DFT-PBEsol predicts that CaYPtGa (Amm2) has an E_form of -0.8 eV per atom. DFT (LDA) gives Ca2LaNi (P4mm) an E_form of -0.1 eV per atom. DFT-HSE06 predicts that Ni3Pd (I4/mmm) has an E_form of -0.1 eV per atom. optB88-vdW gives PbAs2Te4 (R-3m) an E_form of -0.1 eV per atom. r²SCAN+SOC gives SrMgPt2Si2 (P-3m1) an E_form of -0.9 eV per atom. MACE-MPA-0 (machine-learned potential) gives MgLa2HfO6 (R3) an E_form of -3.5 eV per atom. PET-OMat-S (machine-learned potential) gives Ti4WGa3 (P4/mmm) an E_form of -0.3 eV per atom. r²SCAN+rVV10 predicts that CsK2BiF6 (R3) has an E_form of -2.9 eV per atom. DFT (LDA) gives CsRb2TlCl4 (P2/m) an E_form of -2.0 eV per atom. DFT-r2SCAN gives Ta2SbAsO10 (P-4) an E_form of -2.2 eV per atom. DFT-HSE06 gives BaGa4Ge3 (P4/mmm) an E_form of -0.2 eV per atom. DFT (LDA) gives ordered ZnSe0.25Te0.75 (P-4m2) an E_form of -0.5 eV per atom. DFT-r2SCAN gives Ta2Nb2CN3 (Amm2) an E_form of -1.1 eV per atom. r²SCAN+SOC gives Ca2P (I41/amd) an E_form of -1.0 eV per atom. AM05 gives Zn2HgSnS4 (Pmm2) (remark: doubtful: it includes the strain energy of another functional's geometry) an E_form of -0.3 eV per atom. SCAN+rVV10 predicts that Cs2RbAlF6 (Fm-3m) has an E_form of -3.5 eV per atom.